Calculated properties

| Crystal | Space group | System | Functional | Result |
|---|---|---|---|---|
| Mg2STe | I-42d | - | DFT-HSE06 | lattice constant a 6.074 Å; lattice constant c 11.99 Å; density 3.127 g/cm³; mean distance to the nearest neighbour 2.552 Å; shortest distance between two atoms 2.475 Å |
| GaIn$_2$P$_3$ | Pmn2$_1$ | - | DFT-r2SCAN | lattice constant a 4.063 Å; lattice constant b 12.26 Å; lattice constant c 5.737 Å |
| Y$_5$Se$_5$S$_2$ | C2/m | Te-for-S substitution ($\mathrm{Te_{S}}$), 1 in every 6 substituted | DFT-r2SCAN | lattice constant a 13.30 Å; lattice constant b 3.955 Å; lattice constant c 12.04 Å; mean distance from the doped site to its 4 nearest neighbours 2.991 Å; change in volume per atom 1.770 % |
| D03 GaFe$_3$ | - | Hg-for-Ga substitution ($\mathrm{Hg_{Ga}}$), with 12.5% mercury | DFT-PBEsol | lattice constant a 5.703 Å; mean distance from the doped site to its 8 nearest neighbours 2.556 Å; change in volume per atom 2.002 % |
| A15 AlMo$_3$ | - | Co-for-Mo substitution ($\mathrm{Co_{Mo}}$), with 8.33% cobalt | DFT-r2SCAN | lattice constant a 4.917 Å; mean distance from the doped site to its 14 nearest neighbours 2.848 Å; change in volume per atom -1.765 % |
| LaO$_2$ | Immm | Zr-for-La substitution ($\mathrm{Zr_{La}}$), 1 in every 10 substituted | DFT-r2SCAN | lattice constant a 3.674 Å; lattice constant b 4.343 Å; lattice constant c 11.88 Å; mean distance from the doped site to its 8 nearest neighbours 2.229 Å; change in volume per atom -4.382 % |
| Nb$_5$Si$_2$P | Fmmm | Ge-for-Si substitution ($\mathrm{Ge_{Si}}$), 1 in every 8 substituted | DFT-r2SCAN | lattice constant a 9.256 Å; lattice constant b 9.253 Å; lattice constant c 11.87 Å; mean distance from the doped site to its 9 nearest neighbours 2.616 Å; change in volume per atom 0.400 % |
| Al$_5$PdCo$_4$ | P4/mmm | - | DFT-PBEsol | lattice constant a 2.808 Å; lattice constant c 15.00 Å; density 6.698 g/cm³; mean distance to the nearest neighbour 2.469 Å; shortest distance between two atoms 2.441 Å |